Simulation summary

At the r2SCAN on HSE06 geometries level, the sulfur–calcium complex (S_{O}–Ca_{Hf}) in baddeleyite-type hafnia (charge -1, spin 1/2, on the O site with 3 Hf at a mean 2.08 Å, about C1 symmetry, nucleus: S with 2 O at 2.35 to 2.57 Å, 3 Hf at 2.43 to 2.75 Å and 1 Ca at 2.90 Å, part of the defect and with the most spin) (remark: this charge is never the stable one; the isotropic part lacks core polarization) shows an isotropic ³³S hyperfine constant of 51.2 MHz and a dipolar part T of the ³³S hyperfine tensor (A∥ = A_iso + 2T) of 60.3 MHz.

According to r2SCAN on HSE06 geometries, the sulfur–carbon complex (S_{Ge}–C_{Ge}) in alpha-germanium (at the measured lattice, charge +1, spin 1/2, about C3v symmetry, nucleus: S with 3 Ge at 2.40 Å, part of the defect, 3.29 Å from the atom with the most spin) (remark: the isotropic part lacks core polarization) has an isotropic ³³S hyperfine constant of 28.6 MHz and a dipolar part T of the ³³S hyperfine tensor (A∥ = A_iso + 2T) of 1.36 MHz.